With r2SCAN+U+rVV10, we obtain for YBiCoO6 in P-1 a largest atomic moment of 0.55 μB and a magnetisation of 0.00 T. Calculations on ZrTiVO6 in Pca21 with r2SCAN+U (remark: the magnetic order is undecided) yield a largest atomic moment of 0.80 μB, a magnetisation of 0.12 T and a lead of parallel spins over the best other order of 0.0 meV per magnetic atom. With DFT (r2SCAN), we obtain for MnRuCu3As in P4/nmm (remark: the magnetic order is undecided) a largest atomic moment of 3.81 μB, a magnetisation of 0.00 T, a size of the spin polarisation at Fermi level of 0.00 % and a lead of parallel spins over the best other order of -3 meV per magnetic atom. With r2SCAN+rVV10, we obtain for orthorhombic Cr2PtRb2Se4 in Fmmm a largest atomic moment of 3.33 μB, a magnetisation of 0.00 T and a lead of parallel spins over the best other order of -102 meV per magnetic atom. With DFT (r2SCAN), we obtain for orthorhombic IrMg2O4 in Pbam (remark: the magnetic order is undecided) a largest atomic moment of 0.48 μB, a magnetisation of 0.16 T, a size of the spin polarisation at Fermi level of 94 % and a lead of parallel spins over the best other order of 1 meV per magnetic atom. With hybrid DFT (HSE06), we obtain for trigonal Mo4Al2O9 in P-3c1 a largest atomic moment of 1.27 μB and a magnetisation of 0.00 T. With DFT (r2SCAN), we obtain for tetragonal IrCu2O4 in P4122 a largest atomic moment of 0.79 μB, a magnetisation of 0.46 T, a size of the spin polarisation at Fermi level of 97 % and a lead of parallel spins over the best other order of 12 meV per magnetic atom. With DFT (r2SCAN), we obtain for Ti2Zn3Si in P2/m a largest atomic moment of 0.58 μB, a magnetisation of 0.00 T, a size of the spin polarisation at Fermi level of 0.00 % and a lead of parallel spins over the best other order of -10 meV per magnetic atom. Calculations on monoclinic AuTi2Mg in P21 with DFT (r2SCAN) yield a largest atomic moment of 0.60 μB, a magnetisation of 0.01 T and a size of the spin polarisation at Fermi level of 1 %. Calculations on trigonal Al3Zn2Ni4Fe2Ti in P-3m1 with DFT (r2SCAN) (remark: the magnetic order is undecided) yield a largest atomic moment of 1.88 μB, a magnetisation of 0.30 T, a size of the spin polarisation at Fermi level of 20 % and a lead of parallel spins over the best other order of 34 meV per magnetic atom. Calculations on NiCuAuSe in Pmm2 with r2SCAN+rVV10 yield a largest atomic moment of 0.95 μB, a magnetisation of 0.00 T and a size of the spin polarisation at Fermi level of 0.00 %. With DFT (r2SCAN), we obtain for triclinic Os3MnLi in P-1 a largest atomic moment of 3.77 μB, a magnetisation of 0.00 T, a size of the spin polarisation at Fermi level of 0.00 % and a lead of parallel spins over the best other order of -241 meV per magnetic atom. With DFT (r2SCAN), we obtain for tetragonal MnMo3C in P4/nmm a largest atomic moment of 2.94 μB, a magnetisation of 0.00 T, a size of the spin polarisation at Fermi level of 0.00 % and a lead of parallel spins over the best other order of -198 meV per magnetic atom. Calculations on tetragonal Ti3Mn2N5 in P4/nmm with DFT (r2SCAN) (remark: the magnetic order is undecided) yield a largest atomic moment of 3.42 μB, a magnetisation of 0.27 T, a size of the spin polarisation at Fermi level of 10 % and a lead of parallel spins over the best other order of -129 meV per magnetic atom. With DFT (r2SCAN), we obtain for monoclinic V8Fe13Mg3O32 in C2/m a largest atomic moment of 3.57 μB and a lead of parallel spins over the best other order of -224 meV per magnetic atom. With DFT (r2SCAN), we obtain for rhombohedral WTaFeMnSr2Ba2O12 in R3 a largest atomic moment of 4.09 μB, a magnetisation of 0.00 T and a lead of parallel spins over the best other order of -37 meV per magnetic atom.